monoclinic HfO2 [P21/c], Sc on Hf's site next to Si on Hf's site, charge -2, spin 1/2, about C1 symmetry, nucleus: Sc with 7 O at 2.05 to 2.31 Å, part of the defect, 2.88 Å from the atom with the most spin
functional: r2SCAN on HSE06 geometries
remark: not checked against measurements
⁴⁵Sc quadrupolar coupling constant C_Q: -10.7 MHz

α-cristobalite SiO2(101) slab bearing 4.9 single silanols (≡Si-OH) per square nanometer of surface, band of the O-H stretch of weakly hydrogen-bonded OH bonded to Si (one mode per cell) at the reacting site after the step O-SiMe3* + Sn(NMe2)4 → O-Sn(NMe2)3* + SiMe3(NMe2) (earlier: SiMe3(NMe2) binds at O-H and loses NMe2 as HNMe2), A_cell = 1.6 nm²
functional: r2SCAN+rVV10
remark: such values missed their lab check in r2SCAN+rVV10; the product may have lower forms
harmonic frequency: 3702 cm-1
harmonic frequency with H replaced by D: 2697 cm-1